DFT results

formula & symmetry & theory & remark & mixing energy relative to Sc$_2$PdZn and Sc$_2$NiZn in the P4/mmm structure [meV per atom] \\
\hline
orthorhombic Zn$_3$PdNi$_2$Sc$_6$ & Cmmm & LDA (VWN) & doubtful: it includes the strain energy of another functional's geometry & 7.463 \\